First-principles data

According to PBEsol+DMFT, rhombohedral AgPd2IrO6 (R3, no. 146) has a theoretical bandgap of 0.00 eV.

At the HSE06+D3(BJ) level, monoclinic C10H4Br2N4S4 (P2_1/c, no. 14) shows a theoretical bandgap of 1.95 eV.

At the PBEsol level, monoclinic NiTi4Hf2Sb (Pm, no. 6) shows a theoretical bandgap of 0.00 eV.

According to LDA, hexagonal NbSe (P-6m2, no. 187) (lattice parameters set to NbS values) has a theoretical bandgap of 0.00 eV.

According to rVV10, monoclinic Ti2ZrHfS4Se4 (C2/m, no. 12) (at a pressure of 1 GPa) has a theoretical bandgap of 0.00 eV.

According to r2SCAN-L, monoclinic ordered PbS0.5Te0.5 (C2/m, no. 12) has a theoretical bandgap of 0.86 eV.

At the LDA level, CoPt2Pd2 (I4/mmm) (at 10 GPa) shows a theoretical bandgap of 0.00 eV.

According to PBEsol, GdMn2Si2 (I4/mmm) (+1.6% biaxial strain in the (001) plane, other dimensions held) has a theoretical bandgap of 0.00 eV.